DFT results

When SnTi3C2Se2 (P3m1) (at 4 GPa) is calculated with N12, the volume per atom is 14.1 A^3/atom.